Computed values

With r2SCAN, we obtain for cubic NbRe2Al (space group Fm-3m, No. 225) a volume of 15 Å³ per atom.

Calculations on monoclinic Sr2Ca3Si2N6 (space group C2/m, No. 12) with r2SCAN yield a bulk modulus of 95 GPa.

Calculations on the H_i defect in orthorhombic ScGaO3 (space group Pnma, No. 62) with the study of a defect in DD-RSH-CAM (on r²SCAN+rVV10's structures) yield an interstitial hydrogen's donor level below the conduction-band bottom, by DD-RSH-CAM of 1.21 eV, a defect's acceptor level by DD-RSH-CAM, above the valence-band top of 5.67 eV and a defect's deepest level by DD-RSH-CAM, from the nearer band edge of 1.21 eV.

Calculations on tetragonal LiIn5Se4S4 (space group P-42m, No. 111) with r²SCAN+rVV10 yield a volume of 26 Å³ per atom.

With r2SCAN, we obtain for orthorhombic TlCuThSeS2 (space group Cmcm, No. 63) a density of 6.69 g/cm³, an energy above competing phases of 5 meV/atom and a cohesive energy of 4.72 eV/atom.

Calculations on tetragonal Zr8TiNbZn2Sb4 (space group I-42m, No. 121) with r2SCAN yield a volume of 21 Å³ per atom.

Calculations on monoclinic Mg2GaSbN4 (space group Pc, No. 7) with r²SCAN+rVV10 yield a net magnetic moment of 0.0 μB per atom.

With an optimally tuned hybrid (PBE-based), we obtain for monoclinic SiTeS (space group P21/c, No. 14) a tuned share of exact exchange at short range of 34.0 % and a spread of the Wannier function that it's tuned on of 2.96 Å².

Calculations on the (101) surface of MoSb2Te (space group P-1) with r2SCAN yield a work function of 4.4 eV.

Calculations on monoclinic Cu2ZnTiO4 (space group C2/m, No. 12) with r2SCAN yield a density of 5.49 g/cm³ and a cohesive energy of 4.97 eV/atom.

With r2SCAN, we obtain for the (01-11) surface of trigonal CsSc2ThTe2 (space group P-3m1, No. 164) a surface energy of 0.0 J/m².

With r²SCANh, we obtain for Bi3ThGe5BO18 (space group P1) a calculated band gap of 4.3 eV.

With r2SCAN, we obtain for Li3In5O9 (space group Cm) a volume of 12 Å³ per atom.

With r²SCAN+rVV10, we obtain for MgRhSb (space group Pnma) a shear modulus of 31 GPa and a Young's modulus of 85 GPa.

Calculations on MgGa2GeO6 (space group R3) with HSE06 yield a calculated band gap of 4.8 eV.

Calculations on InAlTe2 (space group I4/mcm) with r2SCAN yield a formation energy of -0.5 eV per atom.

Calculations on the (0001) surface of hexagonal Cr4ZrN5 (space group P63/mmc, No. 194) with r2SCAN yield a surface energy of 3.1 J/m².

Calculations on monoclinic LaTh2Ru3 (space group P2/c, No. 13) with r2SCAN yield a net magnetic moment of 0.0 μB per atom.

With HSE06, we obtain for monoclinic Ga2AlIrO6 (space group P21/m, No. 11) (carriers: electrons) a least vertical distance from the electrons' band to the next, near its edge, in HSE06, up to 5 eV of 0.76 eV.

With r2SCAN, we obtain for hexagonal TiCoGe (space group P-62m, No. 189) a volume of 14 Å³ per atom.

Calculations on the (100) surface of RaPdSi (space group P21/c) with r2SCAN yield a surface energy of 0.5 J/m².

Calculations on LaNi4Ga (space group Cmmm) with r2SCAN yield a net magnetic moment of 0.0 μB per atom.

Calculations on orthorhombic CuBe2AlTe4 (space group Pmn21, No. 31) with r²SCAN+rVV10 yield a shear modulus of 34 GPa and a Young's modulus of 85 GPa.

Calculations on cubic Ni6In2C (space group Fm-3m, No. 225) with r2SCAN yield a volume of 12 Å³ per atom.